Pu₂ScCs₃Se₆ (C2/m, No. 12) by r2SCAN+rVV10 → computed VBM–CBM gap 0.62 eV
Rb2KEuF6 (P21/c) by r2SCAN → energy above hull (E_hull) 21 meV atom⁻¹, cohesive energy Ec 4.34 eV per atom, ρ 3.90 g/cc
Ni₂SbSe₂ (P6₃/mmc, No. 194) by r2SCAN+rVV10 → Drude plasma energy ħΩ_p 3.20 eV, rms electron group velocity at EF 4.19 ×10⁵ m/s, ρ0λ product 20.8 ×10⁻¹⁶ Ω m², minimum plasma energy ħω_p 2.15 eV, highest plasma frequency ωp in any direction 3.61 eV, electrical resistivity times electron mean free path (ρ·λ) for transport along the best axis 16.3 ×10⁻¹⁶ Ω m²
Sn₂CoAc (Cmcm, No. 63) by r2SCAN → average QTAIM atomic volume of Ac 26.9 Å3, average QTAIM atomic volume of Co 17.2 Å3, average QTAIM atomic volume of Sn 28.7 Å3
Al₄Zn₃Sr₂Si (P-4m2, No. 115) by r2SCAN → cell volume per atom 20.4 Å³ per atom
Al₂Pd₃NiZr₂ (P3m1, No. 156) by r2SCAN → interband part of Im ε(ω) at a photon energy of 3 eV 16, interband part of Im ε(ω) at a photon energy of 5 eV 7.8
ZrBr₂ (P-1, No. 2) by r2SCAN+rVV10 → average QTAIM atomic volume of Zr 16.9 Å3, average QTAIM atomic volume of Br 32.9 Å3
Fe₅Ba₇Ge₂O₂₀ (R-3m, No. 166) by r2SCAN+U → number of electrons in occupied 5p states per Ba atom 5.9, occupied Ba 5p band centre relative to EF -11.23 eV, number of electrons in occupied 3d states per Fe atom 5.7, occupied Fe 3d band centre relative to EF -6.02 eV, number of electrons in occupied 4s states per Ge atom 0.5, occupied Ge 4s band centre relative to EF -7.51 eV
AlBaCl₅ (C2/c, No. 15) by r2SCAN+rVV10 → energy spacing of the two uppermost valence bands 0.00 eV
Li2CrSnF6 (P1) by r2SCAN+U → number of electrons in occupied 2p states per F atom 5.7, normalized first moment of the occupied F 2p projected density of states about the VBM -5.31 eV
In₃Rh₂Sc₃ (P-62m, No. 189) by r2SCAN → unscreened Drude ħω_p 4.31 eV, minimum unscreened ħω_p over polarizations 3.73 eV, lowest bulk plasmon energy 12.50 eV, localized surface plasmon resonance quality factor −ε1/ε2 at 633 nm 0.28, fraction of incident sunlight absorbed by an opaque specimen 37 %, visible light transmittance of a 10 nm film 29 %
Sn₂Hf₆As (P-62m, No. 189) by r2SCAN → density of states at the Fermi level with spin-orbit coupling 0.31 per eV per atom